First-principles data

- low-density a-InGaZnO<sub>4</sub> (ρ = 5.24 g/cm³), Ga atom (bonded to 4 O; 3.78 Å from the defect) at an O vacancy holding one H (charge -1; as H on metal; the missing O was bonded to 2 Ga and 1 Zn; nearest metals Ga at 1.7 Å, Ga at 1.8 Å, Zn at 3.1 Å, Zn at 3.3 Å and In at 3.4 Å): r²SCAN (remark: not checked against measurements; a learned potential made the glass; metals trap two of the electrons, and in HSE06 such forms are almost never as stable as charge +1; without the cell's charged background, about 0.2 eV higher per unit of positive charge; with the core hole its sign may differ) Ga 1s binding energy shift without final-state effects, relative to the Ga average in the defect-free film -0.03 eV, initial-state ΔBE(Ga 1s) vs. the same atom without the defect -0.07 eV